Calculated properties

compound  symmetry  functional  Debye temperature ΘD from the average sound velocity [K]
monoclinic SrMgYWO6  Cm  PBEsol  454.3
monoclinic Y5InN6  P2/m  PET-MAD-S 1.6 (machine-learned potential)  550.8